Calculated properties

We ran DFT-r2SCAN on Cd2PtBa (Cmcm) and found that its N(EF) with SOC is 0.50 per eV per atom.